monoclinic HfO2, scandium–vacancy complex (Sc(Hf)–Vac(O)), charge state -1, at the O site coordinated by 4 Hf at 2.14–2.25 Å by r2SCAN (remark: the vacancy's electrons may be shared out unevenly) → atoms-in-molecules (AIM) charge of one oxygen atom 2.1 Å from the defect's center -1.37 e, atoms-in-molecules (AIM) charge of one oxygen atom 2.2 Å from the defect's center -1.37 e, average Bader charge of 2 O atoms 2.3 Å from the defect center -1.30 e, atoms-in-molecules (AIM) charge of one hafnium atom 2.6 Å from the defect's center 2.05 e, atoms-in-molecules (AIM) charge of one hafnium atom 2.7 Å from the defect's center 2.39 e, atoms-in-molecules (AIM) charge of one oxygen atom 2.9 Å from the defect's center -1.31 e